DFT results

WSSe (space group Imm2) by r2SCAN+rVV10 (remark: doubtful) → effective mass of electrons 0.46 m₀